DFT results

RbAgNpCl6 (P-31c) by HSE06 → calculated band gap 2.9 eV
monoclinic Co2TaB2 (P2_1/m) by r²SCAN → calculated band gap 0.0 eV
orthorhombic CuBSe2 (Pna2_1) by HSE06 → calculated band gap 2.6 eV
monoclinic Pd2Se (C2/c) by HSE06 → calculated band gap 0.0 eV; vs measured: Pd2Se (phase not stated): band gap 0 eV (a metal, no gap)
tetragonal Cd2TlRb2F7 (I4/mmm) by HSE06 → calculated band gap 5.7 eV
BaBe2(BO3)2 (Fddd) by HSE06 → calculated band gap 7.4 eV
orthorhombic Ag3CuBa4 (Pmm2) by r²SCAN → calculated band gap 0.0 eV
monoclinic CuSrTeO5 (C2/c) by r²SCAN → calculated band gap 0.9 eV
orthorhombic C12H16F6O6 (P2_12_12) by HSE06 → calculated band gap 7.1 eV
monoclinic Fe6OF11 (Cm) by HSE06 → calculated band gap 2.0 eV
trigonal CuTlIO6 (P312) by HSE06 → calculated band gap 0.3 eV
monoclinic VGaBr4 (C2/m) by HSE06 → calculated band gap 0.7 eV